First-principles data

crystal	case	method	remark	minimum segregation energy over all sites, relative to a substitutional site in bulk Rh (negative if bound) [eV]
F at the Σ9 (114)[1-10] symmetric tilt grain boundary in fcc Rh	one solute atom per 1.23 nm²	RPBE	the same calculation in r2SCAN missed its lab check	-0.77